First-principles data

Q: What does r²SCAN+U+rVV10 give for Co2TaAsO6 in P-3 (remark: the magnetic order is undecided)?
A: The largest atomic moment is 2.59 μB, the magnetisation is 0.00 T and the lead of parallel spins over the best other order is -1.9 meV per magnetic atom.

Q: What does DFT-r2SCAN give for V6CrHg2 in I4/mmm?
A: The largest atomic moment is 1.89 μB, the magnetisation is 0.01 T and the size of the spin polarisation at Fermi level is 12 %.

Task: estimate the r²SCAN+U result for As8CaCo3O16 in P2.
Answer: largest atomic moment 2.61 μB, magnetisation 0.08 T and lead of parallel spins over the best other order -3 meV per magnetic atom

Task: estimate the r²SCANh result for gold gallium tin oxide (AuGa19Sn5O40) in Cm (remark: the magnetic order is undecided).
Answer: largest atomic moment 0.92 μB and magnetisation 0.03 T

Q: What does DFT-r2SCAN give for potassium niobium molybdenum sulfide (K2NbMo7S16) in P1?
A: The largest atomic moment is 0.45 μB, the magnetisation is 0.00 T and the lead of parallel spins over the best other order is -3.5 meV per magnetic atom.

Q: What does r²SCAN+rVV10 give for CrGe4Sc2Se12Zr in C2 (remark: the magnetic order is undecided)?
A: The largest atomic moment is 2.87 μB, the magnetisation is 0.00 T, the size of the spin polarisation at Fermi level is 0.00 % and the lead of parallel spins over the best other order is -2 meV per magnetic atom.

Q: What does DFT-r2SCAN give for cesium tin oxide (Cs6SnO) in C2/m?
A: The largest atomic moment is 0.56 μB, the magnetisation is 0.00 T, the size of the spin polarisation at Fermi level is 0.00 % and the lead of parallel spins over the best other order is -34 meV per magnetic atom.

Q: What does DFT-r2SCAN give for intermetallic CsNa2 in Fd-3m?
A: The largest atomic moment is 0.07 μB, the magnetisation is 0.00 T, the size of the spin polarisation at Fermi level is 0.00 % and the lead of parallel spins over the best other order is -6 meV per magnetic atom.

Q: What does DFT-r2SCAN give for Ba2NdReO6 in C2/m (remark: 4f moments left out)?
A: The largest atomic moment is 0.84 μB, the magnetisation is 0.00 T and the lead of parallel spins over the best other order is -20 meV per magnetic atom.

Q: What does r²SCAN+U give for F40LiNi7TiY7 in P1 (remark: the magnetic order is undecided)?
A: The largest atomic moment is 1.75 μB, the magnetisation is 0.03 T and the lead of parallel spins over the best other order is -8 meV per magnetic atom.

Task: estimate the r²SCAN+rVV10 result for barium neodymium mercury hydride (Ba2Nd2Hg2H) in I-4 (remark: 4f moments left out; the magnetic order is undecided).
Answer: largest atomic moment 0.06 μB, magnetisation 0.05 T and size of the spin polarisation at Fermi level 18 %

Q: What does DFT-r2SCAN give for Y6Ti21C26 in Fm-3m (remark: the magnetic order is undecided)?
A: The largest atomic moment is 0.02 μB, the magnetisation is 0.02 T and the size of the spin polarisation at Fermi level is 9 %.

Q: What does DFT-r2SCAN give for LiGdCu8Sb6F48 in Fm-3m (remark: the magnetic order is undecided)?
A: The largest atomic moment is 6.86 μB, the magnetisation is 0.14 T and the lead of parallel spins over the best other order is 0.0 meV per magnetic atom.

Task: estimate the r²SCAN+U result for gallium chromium oxide (Ga5Cr3O12) in P2_1/m (remark: the magnetic order is undecided).
Answer: largest atomic moment 2.45 μB, magnetisation 0.17 T and lead of parallel spins over the best other order -0.9 meV per magnetic atom

Task: estimate the DFT-r2SCAN result for intermetallic Mn9Al in P2_1 (remark: the magnetic order is undecided).
Answer: largest atomic moment 3.80 μB, magnetisation 0.00 T, size of the spin polarisation at Fermi level 0.00 % and lead of parallel spins over the best other order -278 meV per magnetic atom

Task: estimate the DFT-r2SCAN result for titanium gallium antimonide (TiGaSb) in P4/nmm (remark: the magnetic order is undecided).
Answer: largest atomic moment 0.36 μB, magnetisation 0.10 T, size of the spin polarisation at Fermi level 1 % and lead of parallel spins over the best other order 3 meV per magnetic atom

Task: estimate the DFT-r2SCAN result for BeSiTe2Zr2 in P-4m2 (remark: the magnetic order is undecided).
Answer: largest atomic moment 0.26 μB, magnetisation 0.00 T, size of the spin polarisation at Fermi level 0.00 % and lead of parallel spins over the best other order -1 meV per magnetic atom

Q: What does DFT-r2SCAN give for scandium iron boride (ScFe4B) in P6/mmm?
A: The largest atomic moment is 2.77 μB, the magnetisation is 1.30 T, the size of the spin polarisation at Fermi level is 10 % and the lead of parallel spins over the best other order is 32 meV per magnetic atom.

Task: estimate the r²SCAN+rVV10 result for BaLa3Sb2 in P4/nmm (remark: the magnetic order is undecided).
Answer: largest atomic moment 0.39 μB, magnetisation 0.12 T, size of the spin polarisation at Fermi level 23 % and lead of parallel spins over the best other order 0.0 meV per magnetic atom

Task: estimate the DFT-r2SCAN result for intermetallic NiPt3 in P-3m1 (remark: the magnetic order is undecided).
Answer: largest atomic moment 1.16 μB, magnetisation 0.36 T, size of the spin polarisation at Fermi level 4 % and lead of parallel spins over the best other order 0.0 meV per magnetic atom

Q: What does r²SCAN+U give for As7BiCr8O48Sn7Ti in C2 (remark: the magnetic order is undecided)?
A: The largest atomic moment is 2.43 μB, the magnetisation is 0.09 T and the lead of parallel spins over the best other order is -2 meV per magnetic atom.

Task: estimate the DFT-r2SCAN result for lanthanum gallium molybdenum oxide (La3Ga3Mo2O12) in P1.
Answer: largest atomic moment 1.09 μB and magnetisation 0.00 T

Task: estimate the r²SCAN+rVV10 result for GdGe8In15Te48 in P1 (remark: the magnetic order is undecided).
Answer: largest atomic moment 7.04 μB, magnetisation 0.04 T and lead of parallel spins over the best other order 0.0 meV per magnetic atom

Task: estimate the DFT-r2SCAN result for Ta2W2Co2PbSn in Pmma.
Answer: largest atomic moment 1.33 μB, magnetisation 0.00 T, size of the spin polarisation at Fermi level 0.00 % and lead of parallel spins over the best other order -6 meV per magnetic atom